Computed values

trigonal KNdBe4P4 (P-3m1), (01-11) slab / DFT (r2SCAN) / surface energy: 0.63 J/m²